compound	case	theory	remark	result
HfO2 (polar orthorhombic, No. 29) doped with Sc and W on 6.25% and 3.12% of the cation sites respectively	stress-free, one quasi-random Hf29Sc2WO64 cell	hybrid DFT (HSE06)	-	mean static dielectric constant at fixed strain 21.7; κ along the long axis a (static, fixed strain) 18.8; constant-strain static dielectric constant, b-axis component 23.6; static dielectric constant parallel to the polarization axis c at constant strain 22.7
tetragonal P42/nmc HfO2 with Mg substituting 9.38% of the cation sites and charge-compensating vacancies on 4.69% of the O sites	stress-free, one quasi-random Hf29Mg3O61 cell	DFT (LDA)	the same calculation in r2SCAN+rVV10 missed its lab check; the tetragonal cell is distorted, and is tetragonal only on average; nearer to cubic than to tetragonal	mean static dielectric constant at fixed strain 25.6; minimum principal value of the static relative permittivity tensor at fixed strain 23.8; middle principal static relative permittivity at fixed strain 24.3; maximum principal static dielectric constant, strain-clamped 28.6
tetragonal P42/nmc phase of ZrO2 with Sc on 6.25% of the cation sublattice, 1.56% of O sites vacant for charge compensation and a further 1.56% vacant without compensation	stress-free, one quasi-random Zr30Sc2O62 cell	r²SCAN+rVV10	this method missed its lab check	mean static dielectric constant at fixed strain 42.7; minimum principal value of the static relative permittivity tensor at fixed strain 20.1; middle principal static relative permittivity at fixed strain 52.6; maximum principal static dielectric constant, strain-clamped 55.5
polar orthorhombic (space group No. 29) ZrO2 co-substituted with Y (6.25% of cation sites) and Si (3.12% of cation sites) plus compensating O-site vacancies (1.56% of O sites)	stress-free, one quasi-random Zr29Y2SiO63 cell	DFT (LDA)	-	mean static dielectric constant at fixed strain 26.6; κ along the long axis a (static, fixed strain) 21.4; constant-strain static dielectric constant, b-axis component 27.0; static dielectric constant parallel to the polarization axis c at constant strain 31.5
polar orthorhombic (Pca21) Hf0.5Zr0.5O2 with Lu on 18.8% of the cation sites and compensating vacancies on 4.69% of the O sites	stress-free, one quasi-random Hf13Zr13Lu6O61 cell	hybrid DFT (HSE06)	the polar phase is strongly distorted	mean static dielectric constant at fixed strain 23.5; κ along the long axis a (static, fixed strain) 20.6; constant-strain static dielectric constant, b-axis component 23.8; static dielectric constant parallel to the polarization axis c at constant strain 26.1
tetragonal P42/nmc ZrO2 with Y substituting 6.25% of the cation sites and charge-compensating vacancies on 1.56% of the O sites	clamped to the polar phase's (111) plane at -2% biaxial strain, in its own lowest orientation, one quasi-random Zr30Y2O63 cell	DFT (r2SCAN)	the same calculation in r2SCAN+rVV10 missed its lab check; the tetragonal cell is distorted, and is tetragonal only on average	mean static dielectric constant at fixed strain 41.1; out-of-plane static dielectric constant (constant strain, fourfold axis ~55° from the surface normal) 50.8; minimum principal value of the static relative permittivity tensor at fixed strain 20.0; middle principal static relative permittivity at fixed strain 37.8; maximum principal static dielectric constant, strain-clamped 65.5
Hf0.5Zr0.5O2:Ga (Pca2₁, 6.25% cation-site substitution, 1.56% of O sites vacant for charge balance)	(001) film at -2% biaxial strain, one quasi-random Hf15Zr15Ga2O63 cell	DFT-PBEsol	not checked against measurements	mean static dielectric constant at fixed strain 24.5; clamped out-of-plane dielectric constant of the film (static) 28.8; average ion-clamped dielectric constant ε_∞ 5.28; κ along the long axis a (static, fixed strain) 20.3; constant-strain static dielectric constant, b-axis component 24.4; static dielectric constant parallel to the polarization axis c at constant strain 28.8
monoclinic (P21/c) Hf0.5Zr0.5O2 with Ca on 3.12% of the cation sites and compensating vacancies on 1.56% of the O sites	clamped to the polar phase's (001) plane at -3% biaxial strain, in its own lowest orientation, one quasi-random Zr16Hf15CaO63 cell	DFT (LDA)	not checked against measurements	mean static dielectric constant at fixed strain 17.2; static κ normal to the film at fixed strain, long axis out-of-plane, 2-fold axis in-plane 14.9; average ion-clamped dielectric constant ε_∞ 5.14; minimum principal value of the static relative permittivity tensor at fixed strain 14.7; middle principal static relative permittivity at fixed strain 18.0; maximum principal static dielectric constant, strain-clamped 19.1
perovskite BaTiO3 with 3 Sn for Ti in 8 formula units	one quasi-random cell, stress-free, space group Cm, pseudocubic axes a ≤ b ≤ c, single domain at 0 K and fixed strain	r²SCAN+rVV10 with PBEsol's Born charges and ε∞	this method missed its lab check	average static dielectric constant 29.2; static dielectric constant ε_0 in the a direction 29.4; b-axis static dielectric constant 29.0; static permittivity ε_c 29.0
Hf0.5Zr0.5O2:Er (Pca2₁, 6.25% cation-site substitution, 1.56% of O sites vacant for charge balance)	(001) film at +2% biaxial strain, one quasi-random Hf15Zr15Er2O63 cell	DFT-PBEsol	not checked against measurements	mean static dielectric constant at fixed strain 26.5; clamped out-of-plane dielectric constant of the film (static) 27.2; average ion-clamped dielectric constant ε_∞ 5.24; κ along the long axis a (static, fixed strain) 22.5; constant-strain static dielectric constant, b-axis component 29.9; static dielectric constant parallel to the polarization axis c at constant strain 27.2
tetragonal P42/nmc HfO2 with Al substituting 12.5% of the cation sites and charge-compensating vacancies on 3.12% of the O sites	clamped to the polar phase's (111) plane at +2% biaxial strain, in its own lowest orientation, one quasi-random Hf28Al4O62 cell	DFT (r2SCAN)	the same calculation in r2SCAN+rVV10 missed its lab check; the tetragonal cell is distorted, and is tetragonal only on average	mean static dielectric constant at fixed strain 26.7; out-of-plane static dielectric constant (constant strain, fourfold axis ~55° from the surface normal) 24.3; minimum principal value of the static relative permittivity tensor at fixed strain 18.2; middle principal static relative permittivity at fixed strain 27.7; maximum principal static dielectric constant, strain-clamped 34.2
rutile TiO2 with 3 Sc for Ti and 1 interstitial Sc in 12 formula units	lowest arrangement found, stress-free, space group P1, the ideal rutile cell's axes a ≤ b, single domain at 0 K and fixed strain	DFT-PBEsol	the same calculation in r2SCAN+rVV10 missed its lab check; the rutile cell can't hold a distortion that may lower it; undoped rutile TiO2 comes out much too soft	average static dielectric constant 56.0; static dielectric constant ε_0 in the a direction 40.2; b-axis static dielectric constant 48.8; static permittivity ε_c 78.9
tetragonal P42/nmc ZrO2 with La substituting 6.25% of the cation sites and charge-compensating vacancies on 1.56% of the O sites	stress-free, one quasi-random Zr30La2O63 cell	DFT (LDA)	the same calculation in r2SCAN+rVV10 missed its lab check	mean static dielectric constant at fixed strain 40.9; minimum principal value of the static relative permittivity tensor at fixed strain 23.0; middle principal static relative permittivity at fixed strain 45.9; maximum principal static dielectric constant, strain-clamped 53.8
polar orthorhombic (Pca21) ZrO2 with La on 3.12% of the cation sites, Al on 3.12% of the cation sites and compensating vacancies on 1.56% of the O sites	stress-free, one quasi-random Zr30LaAlO63 cell	DFT-PBEsol	-	mean static dielectric constant at fixed strain 26.5; κ along the long axis a (static, fixed strain) 23.4; constant-strain static dielectric constant, b-axis component 27.7; static dielectric constant parallel to the polarization axis c at constant strain 28.4
tetragonal P42/nmc Hf0.5Zr0.5O2 with Lu substituting 12.5% of the cation sites and charge-compensating vacancies on 3.12% of the O sites	stress-free, one quasi-random Hf14Zr14Lu4O62 cell	DFT-PBEsol	the same calculation in r2SCAN+rVV10 missed its lab check; the tetragonal cell is distorted, and is tetragonal only on average	mean static dielectric constant at fixed strain 33.1; minimum principal value of the static relative permittivity tensor at fixed strain 26.9; middle principal static relative permittivity at fixed strain 34.2; maximum principal static dielectric constant, strain-clamped 38.2
polar orthorhombic (Pca21) HfO2 with Y on 3.12% of the cation sites, Gd on 3.12% of the cation sites and compensating vacancies on 1.56% of the O sites	stress-free, one quasi-random Hf30YGdO63 cell	DFT (r2SCAN)	-	mean static dielectric constant at fixed strain 21.8; κ along the long axis a (static, fixed strain) 19.3; constant-strain static dielectric constant, b-axis component 23.2; static dielectric constant parallel to the polarization axis c at constant strain 22.9
anatase cell of 16 TiO2 units with 1 Ga and 1 Ta occupying Ti positions	lowest arrangement found, stress-free, space group Pmm2, the ideal anatase cell's axes a ≤ b, single domain at 0 K and fixed strain	DFT (LDA)	the same calculation in r2SCAN+rVV10 missed its lab check	average static dielectric constant 40.0; static dielectric constant ε_0 in the a direction 48.5; b-axis static dielectric constant 46.5; static permittivity ε_c 24.9
anatase TiO2 with 2 Dy for Ti and 1 O vacancy in 12 formula units	lowest arrangement found, stress-free, space group P1, the ideal anatase cell's axes a ≤ b, single domain at 0 K and fixed strain	DFT (LDA)	the same calculation in r2SCAN+rVV10 missed its lab check; the anatase cell is partly reconstructed	average static dielectric constant 26.3; static dielectric constant ε_0 in the a direction 23.9; b-axis static dielectric constant 27.7; static permittivity ε_c 27.2
Ce-doped polar orthorhombic (Pca2_1) HfO2 with Ce on 6.25% of cation sites, the dopants filling adjacent cation planes normal to the polar phase's c axis in turn	stress-free, Hf30Ce2O64 cell	r²SCAN+rVV10	-	mean static dielectric constant at fixed strain 22.2; κ along the long axis a (static, fixed strain) 19.7; constant-strain static dielectric constant, b-axis component 23.8; static dielectric constant parallel to the polarization axis c at constant strain 23.1
oxygen-deficient m-Hf0.75Zr0.25O2, S.G. P21/c, 1.56% of the oxygen sublattice vacant without charge compensation	stress-free, one quasi-random Hf24Zr8O63 cell	DFT-PBEsol	not checked against measurements	mean static dielectric constant at fixed strain 18.8; average ion-clamped dielectric constant ε_∞ 5.22; minimum principal value of the static relative permittivity tensor at fixed strain 15.3; middle principal static relative permittivity at fixed strain 19.4; maximum principal static dielectric constant, strain-clamped 21.7
Y-doped rutile TiO2 with 2 Y replacing Ti and 1 O vacancy per 8 formula units	lowest arrangement found, (001) film at 0% biaxial strain, space group Imm2, the ideal rutile cell's axes a ≤ b, single domain at 0 K and fixed strain	r²SCAN+rVV10 with PBEsol's Born charges and ε∞	this method missed its lab check; undoped rutile TiO2 comes out much too soft	average static dielectric constant 34.4; out-of-plane ε(0) 44.5; static dielectric constant ε_0 in the a direction 29.3; b-axis static dielectric constant 29.3; static permittivity ε_c 44.5
La/F co-substituted polar orthorhombic HfO2, La at 6.25% of the cation sublattice and F at 3.12% of the anion sublattice	stress-free, one quasi-random Hf30La2O62F2 cell	DFT-PBEsol	-	mean static dielectric constant at fixed strain 23.0; κ along the long axis a (static, fixed strain) 20.2; constant-strain static dielectric constant, b-axis component 25.2; static dielectric constant parallel to the polarization axis c at constant strain 23.7
Ge-doped anatase TiO2 (2 Ge replacing Ti per 8 f.u.)	one quasi-random cell, stress-free, space group C2/m, the ideal anatase cell's axes a ≤ b, single domain at 0 K and fixed strain	DFT (LDA)	the same calculation in r2SCAN+rVV10 missed its lab check	average static dielectric constant 28.7; static dielectric constant ε_0 in the a direction 31.4; b-axis static dielectric constant 32.8; static permittivity ε_c 21.8
perovskite compound BaZrO3	(001) film at +2% biaxial strain, space group Fmmm, pseudocubic axes a ≤ b, single domain at 0 K and fixed strain	DFT (LDA)	not checked against measurements; its symmetry isn't settled	average static dielectric constant 75.0; out-of-plane ε(0) 41.3; static dielectric constant ε_0 in the a direction 76.1; b-axis static dielectric constant 107; static permittivity ε_c 41.3
ZrO2 (polar orthorhombic, No. 29) doped with La and Ta on 6.25% and 6.25% of the cation sites respectively	(001) film at +2% biaxial strain, one quasi-random Zr28La2Ta2O64 cell	DFT (LDA)	not checked against measurements	mean static dielectric constant at fixed strain 28.9; clamped out-of-plane dielectric constant of the film (static) 29.4; average ion-clamped dielectric constant ε_∞ 5.52; κ along the long axis a (static, fixed strain) 24.0; constant-strain static dielectric constant, b-axis component 33.1; static dielectric constant parallel to the polarization axis c at constant strain 29.4
monoclinic (P21/c) Hf0.5Zr0.5O2 with Gd on 6.25% of the cation sites, Ga on 6.25% of the cation sites and compensating vacancies on 3.12% of the O sites	stress-free, one quasi-random Hf14Zr14Gd2Ga2O62 cell	DFT (r2SCAN)	-	mean static dielectric constant at fixed strain 19.4; minimum principal value of the static relative permittivity tensor at fixed strain 16.4; middle principal static relative permittivity at fixed strain 20.4; maximum principal static dielectric constant, strain-clamped 21.3
anatase cell of 8 TiO2 units with 1 Zn and 2 Ta occupying Ti positions	lowest arrangement found, stress-free, space group Cm, the ideal anatase cell's axes a ≤ b, single domain at 0 K and fixed strain	r²SCAN+rVV10 with PBEsol's Born charges and ε∞	this method missed its lab check	average static dielectric constant 53.6; static dielectric constant ε_0 in the a direction 74.5; b-axis static dielectric constant 64.2; static permittivity ε_c 22.0
Be-doped rock-salt MgO (2 Be replacing Mg in 16 formula units)	one quasi-random cell, (001) film at -2% biaxial strain, space group P1, pseudocubic axes a ≤ b, single domain at 0 K and fixed strain	DFT-PBEsol	the same calculation in r2SCAN+rVV10 missed its lab check; r2SCAN+rVV10 misses the rise in permittivity seen in real (Be,Mg)O films	average static dielectric constant 10.5; out-of-plane ε(0) 12.1; static dielectric constant ε_0 in the a direction 9.15; b-axis static dielectric constant 10.4; static permittivity ε_c 12.1
HfO2 (polar orthorhombic, No. 29) doped with Lu and Ta on 3.12% and 3.12% of the cation sites respectively	stress-free, one quasi-random Hf30LuTaO64 cell	r²SCAN+rVV10	-	mean static dielectric constant at fixed strain 21.2; κ along the long axis a (static, fixed strain) 18.9; constant-strain static dielectric constant, b-axis component 23.1; static dielectric constant parallel to the polarization axis c at constant strain 21.5
perovskite SrTiO3 with 2 Sr replaced by La and 2 Ti by Sc in a supercell of 8 formula units	one quasi-random cell, stress-free, space group Cc, pseudocubic axes a ≤ b ≤ c, single domain at 0 K and fixed strain	DFT-PBEsol	the same calculation in r2SCAN+rVV10 missed its lab check; the cell is polar, so this may be a frozen ferroelectric's response; its symmetry isn't settled; omits the quantum motion that keeps real SrTiO3 non-polar	average static dielectric constant 69.4; static dielectric constant ε_0 in the a direction 67.8; b-axis static dielectric constant 67.8; static permittivity ε_c 72.5
Nb/N co-substituted tetragonal Hf0.5Zr0.5O2 of space group P42/nmc, with Nb on 12.5% of cation sites and N on 6.25% of anion sites	stress-free, one quasi-random Hf14Zr14Nb4O60N4 cell	DFT (LDA)	the same calculation in r2SCAN+rVV10 missed its lab check	mean static dielectric constant at fixed strain 58.7; minimum principal value of the static relative permittivity tensor at fixed strain 19.7; middle principal static relative permittivity at fixed strain 58.9; maximum principal static dielectric constant, strain-clamped 97.7
Er-doped monoclinic HfO2 (P21/c) with Er on 6.25% of cation sites and charge-compensating vacancies on 1.56% of O sites	clamped to the polar phase's (001) plane at -2% biaxial strain, in its own lowest orientation, one quasi-random Hf30Er2O63 cell	r²SCAN+rVV10	not checked against measurements	mean static dielectric constant at fixed strain 16.2; static κ normal to the film at fixed strain, long axis out-of-plane, 2-fold axis in-plane 14.3; average ion-clamped dielectric constant ε_∞ 4.55; minimum principal value of the static relative permittivity tensor at fixed strain 14.0; middle principal static relative permittivity at fixed strain 17.0; maximum principal static dielectric constant, strain-clamped 17.7